Calculated properties

[hybrid DFT (HSE06)] tetragonal Sr4Ir4Ga2SiGe (space group I4mm): DOS near E_F (about ±0.4 eV) = 0.390 states/eV per atom
[DFT-PBEsol] cubic Ti2Rh6B (space group Fm-3m), Ta dopant on a Ti site, on 1 of 8 sublattice sites: DOS near E_F (about ±0.4 eV) = 0.522 states/eV per atom
[DFT (r2SCAN)] Ta3W3Mo2 (space group P-1), neutral Mo-on-Ta antisite (next to 8 W), 32-atom cell: DOS near E_F (about ±0.4 eV) = 0.473 states/eV per atom
[optB86b-vdW] In3PSb2 (space group P-3m1): DOS near E_F (about ±0.4 eV) = 0.495 states/eV per atom
[DFT (r2SCAN)] monoclinic Nb9Ni2Pt16 (space group C2/m), distant dopant pair: DOS near E_F (about ±0.4 eV) = 0.561 states/eV per atom, pair interaction energy (negative = attractive) = 0.004 eV
[HISS] rhombohedral PdAu2Sn3 (space group R-3c), Ga dopant on a Sn site, 16.7% Ga-doped: DOS near E_F (about ±0.4 eV) = 0.281 states/eV per atom
[hybrid DFT (HSE06)] rhombohedral Hf2Nb2TiC5 (space group R3m), Ta dopant on a Ti site, on 1 of 4 sublattice sites: DOS near E_F (about ±0.4 eV) = 0.231 states/eV per atom
[BEEF-vdW] monoclinic In2SnBi2 (space group C2/m), Mg dopant on an In site (2-fold site), on 1 of 12 sublattice sites (remark: doubtful): DOS near E_F (about ±0.4 eV) = 0.460 states/eV per atom
[DFT (r2SCAN)] hexagonal SrCuGe (space group P63/mmc), neutral Ge-on-Cu antisite, supercell size: 24 atoms: DOS near E_F (about ±0.4 eV) = 0.398 states/eV per atom
[DFT-PBEsol] orthorhombic Ba2Pt5Au5 (space group Pmmm), Ca dopant on a Ba site (next to 6 Au and 12 Pt), on 1 of 4 sublattice sites: DOS near E_F (about ±0.4 eV) = 0.481 states/eV per atom
[DFT (LDA)] tetragonal LaNi4Si2 (space group I4/mcm): DOS near E_F (about ±0.4 eV) = 0.644 states/eV per atom
[hybrid DFT (HSE06)] tetragonal Hf4CN3 (space group P4/mmm): DOS near E_F (about ±0.4 eV) = 0.227 states/eV per atom